{"formula": "double perovskite MgLa2GeO6", "case": "Ta replacing Mg, 1 in 4", "xc": "SOGGA", "ΔE_sub [eV]": 4.65}
{"formula": "Cd3S2Se(010) slab", "sg": "Cc", "case": "10.9 Å film", "xc": "hybrid DFT (HSE06)", "electron affinity (EA) [eV]": 4.15}
{"formula": "Y8PtSe3S4", "sg": "R-3m", "case": "neutral H interstitial defect, 32-atom cell, from the pure elements", "xc": "DFT (r2SCAN)", "formation enthalpy [eV]": -0.23}
{"formula": "Ni2CuAl(100) slab", "sg": "I4/mmm", "case": "3.7 Å film", "xc": "DFT-PBEsol", "WF [eV]": 4.74}
{"formula": "Al7P2As3Sb2", "sg": "R3m", "case": "Si replacing P (site 2 of 2), 1 in 8", "xc": "optPBE-vdW", "remark": "doubtful: the moment doesn't fit the electron count, so bands are partly filled on this k-mesh", "net spin magnetization integrated over the cell [μB]": 0.550, "largest single-site spin moment (m_max) [μB]": 0.039}
{"formula": "Y4SnTe4(010) slab", "sg": "C2/m", "case": "8.6 Å film", "xc": "hybrid DFT (HSE06)", "calculated Eg^dir [eV]": 0.805}
{"formula": "indium arsenate (InAsO4)", "sg": "I41/amd", "case": "(100) facet, 10.3 Å film", "xc": "GAM", "electron affinity (EA) [eV]": 5.64}
{"formula": "ordered In0.6Ga0.4P0.2Sb0.8(11-20) slab", "sg": "R3m", "case": "6.6 Å film", "xc": "hybrid DFT (HSE06)", "calculated band gap [eV]": 0.75}